First-principles data

bare monoclinic ZrO2(-111), surface O atom (bonded to 2 Zr, and to Si of the adsorbate; level with the adsorbate-free surface's top heavy atom) beside intact adsorbed Si2H6, coverage 0.75 per nm²
functional: r2SCAN on r2SCAN+rVV10 geometries
remark: at best metastable, as a reacted form is lower
ground-state Bader charge of O: -1.46 e
Bader charge of O with the core hole (hole charge included): -0.89 e

hydroxylated α-Al₂O₃(0001) surface with 15.3 bridging OH groups per nm², band of the Al-O stretch of OH bonded to two Al (mixed with the symmetric Mo-F stretch of F bonded to Mo; 3 modes per cell) at the reacting site after the step O-H* + MoF6 → O-MoF5* + HF, 1.4 nm² supercell
functional: DFT-PBEsol
remark: not checked against measurements; the product may have lower forms; less sure, as it couples to atoms that were held; rough, from few k-points
sum of the two in-plane components of the infrared intensity per cell: 450 km/mol

ZrN (space group Fm-3m), S migration by the interstitial mechanism, at rest S takes a site of N and pushes that atom out, under 1 bar each of H2S and H2, as if the solution stayed dilute and no compound formed
functional: RPBE + harmonic transition-state theory on rescaled r2SCAN geometries and vibrations
remark: not checked against measurements; the lowest interstitial has a host atom off its site, which may take a high barrier to reach; in the undisturbed crystal it would dissolve less, bind to vacancies much more strongly and perhaps move faster; the small cell strains the interstitial, raising its energy; the small cell strains the saddle, raising its energy; a lower path may have been missed
common logarithm of the permeability coefficient in atoms per metre per second at 100 °C: -94.3
common logarithm of the permeability coefficient in atoms per metre per second at 400 °C: -43.6
common logarithm of the permeability coefficient in atoms per metre per second at 800 °C: -19.9

pristine RuO₂(110), ordered monolayer of the carboxylic acid C9H18O2 (R-COOH → RCOO* + H*, R = octyl, H* on a surface anion)
functional: r2SCAN+rVV10 on rev-vdW-DF2 geometries
remark: this kind of calculation missed its lab check; r2SCAN+rVV10's magnetism here may be an artefact; at one density or more, not every molecule is bonded to the surface; at one density or more, protons moved, so the layer isn't quite the equation's product; at one density or more, without spin, though the layer may be magnetic
surface coverage that minimizes the energy per molecule (out of 2.55, 3.4 and 5.1): 2.55 molecules/nm²